Simulation summary

1. intermetallic AgIn(11-20) surface in P3m1, 4.7 Å slab: GGA-PBEsol WF 4.2 eV
2. hexagonal WSi₂(0001) surface in P6₄22, 8.9 Å slab: GGA-PBE WF 4.3 eV [measured: WSi2 (I4/mmm): work function = 4.62 eV]
3. calcium zinc oxide CaZn₃O₄ in Amm2, (010) surface, 3.9 Å slab: r²SCAN WF 5.7 eV
4. nickel germanide Ni₂Ge in Pnma, (001) surface, 14.5 Å slab: LDA WF 4.6 eV
5. W2Co2CSe in Pmn21, (100) surface, 3.8 Å film: GGA-PBEsol WF 4.7 eV
6. tantalum molybdenum selenide TaMoSe₄ in Cm, 2D form, N = 2 layers: r²SCAN+D3(BJ) WF 5.6 eV
7. BiTaSe4 in Cm, sheet, 1 layer: LDA WF 5.7 eV
8. intermetallic NiRhCuAl(110) surface in Pmm2, 6.4 Å slab: GGA-PBE WF 4.8 eV
9. Pd4S in P-421c, (100) surface, 10.4 Å film: vdW-DF-cx WF 4.8 eV
10. γ′-Co₃Ta(111) surface, 4.1 Å slab: GGA-PBE WF 4.5 eV
11. lanthanum manganese iron germanide LaMnFeGe₂ in I-4m2, (100) surface, 4.1 Å slab: GGA-PBE WF 3.7 eV
12. intermetallic CoAl₃(11-20) surface in R-3m, 5.6 Å slab: LDA WF 4.2 eV
13. ordered Hf₀.₅Ti₀.₅N(010) surface in C2/m, 4.6 Å slab: r²SCAN WF 3.3 eV
14. ordered NiGe₀.₅Si₀.₅(100) surface in P2₁, 13.8 Å slab: LDA WF 4.6 eV
15. NbSiAs in P4/nmm, (100) surface, 3.5 Å film: GGA-PBEsol WF 4.3 eV
16. BaTaS3 in P63/mmc, (10-10) surface, 17.6 Å film: r²SCAN WF 2.9 eV